First-principles data

* gaseous MnO3⁻, singlet, anion of: manganese trioxide: ωB97X-D3(BJ) Hirshfeld charge on the Mn atom 0.24 e, Hirshfeld charge on each O atom -0.41 e
* gas-phase protolysis Ir(MeCp)(chd) + HCOOH → Ir(HCOO)(chd) + MeCpH, MeCpH: 1-methylcyclopentadiene, chd: 1,3-cyclohexadiene: r2SCAN-D4//ωB97X-D3(BJ) (remark: the same calculation in ωB97M-V missed its lab check on transition metals' reaction enthalpies) reaction enthalpy at 298 K 105.1 kJ/mol
* substitutional Sc on the Al site at the Σ5 (210)[001] symmetric tilt grain boundary in L1₂-ordered Al3Sc, 1.12 nm² per antisite atom: RPBE (remark: not checked against measurements) segregation energy from a substitutional site in bulk Al3Sc (negative if bound) (most stable site) -0.52 eV
* interstitial H near the Al2O3/Al0.25Ga0.75N(0001) interface, 5.0 Å into the Al0.25Ga0.75N from interface 2, the N face, (000-1), of Al0.25Ga0.75N against Al2O3, bonded to 1 Ga + 1 N at charge +1, bonded to 1 Al + 2 Ga at charge -1: HISS (remark: one site in one model; the same calculation in HSE06 missed its lab check) effective correlation energy U (charge 0) -1.85 eV
* amorphous SiO2 with 4.1 OH/nm², reaction O-[C5H13O2Si]* + Mo(NtBu)2(NMe2)2 → O-Mo(NtBu)2(NMe2)* + [C5H13O2Si]NMe2 (Mo(NtBu)2(NMe2)2 = bis(tert-butylimido)bis(dimethylamido)molybdenum) at a full inhibitor layer of trimethoxy(propyl)silane (bound by Si(nPr)(OMe)3 + H* → SiC5H13O2* + CH4O; 2.8 per nm²), simulation cell cross-section 1.45 nm²: rev-vdW-DF2//r2SCAN+rVV10 (remark: not checked against measurements; from a constrained structure, not a true saddle; one patch of a glass that a learned potential made; the slab has a lower form) transition-state energy (relative to the separated reactants) 4.33 eV, activation barrier (from the adsorbed state) 5.03 eV
* H-covered Si0.5Ge0.5(100) surface (2×1, 1 H on each dimer atom), etch step (*Si)SiF3 + HF(g) → *SiH + SiF4(g) (HF breaking the last Si-Si back bond; once the site has reacted with 2 HF), starting coordination of the Si site: 3 F at 1.58, 1.59, 1.59 Å + 1 Si at 2.33 Å, scissile bond 2.33 Å, A_cell = 1.22 nm²: HSE06-D3(BJ)//r2SCAN+rVV10 (remark: r2SCAN+rVV10 missed its lab check on barriers; may include the relief of strain in an etched pit; one random arrangement of the alloy) reverse barrier (from the adsorbed products) 2.91 eV
* amorphous In-Ga-Zn-O (In:Ga:Zn = 2:2:1), O atom (bonded to 1 In, 1 Ga and 2 Zn; 3.36 Å from the defect) at interstitial H (charge -1; as a hydroxyl; nearest metals In at 2.6 Å, In at 2.6 Å, In at 2.8 Å, Zn at 3.1 Å and In at 3.2 Å): r²SCAN (remark: not checked against measurements; a learned potential made the glass; metals trap two of the electrons, and in HSE06 such forms are almost never as stable as charge +1; includes a lasting rearrangement of the glass; without the cell's charged background, about 0.2 eV higher per unit of positive charge; with the core hole its sign may differ) initial-state O 1s binding-energy shift (relative to its element's mean in the defect-free film) -0.01 eV, initial-state O 1s binding-energy shift (relative to the same atom without the defect) -0.10 eV
* InF3(01-12), reaction In* + 3 F* + 3 Ga(NMe2)3(g) → In vacancy + In(NMe2)3(g) + 3 GaF(NMe2)2(g) at a top In atom (originally bonded to 6 F), 1.17 nm^2 surface supercell: ωB97M-V//r2SCAN+rVV10 (remark: r2SCAN+rVV10 missed its lab check on which materials etch) overall reaction energy per atom removed 4.53 eV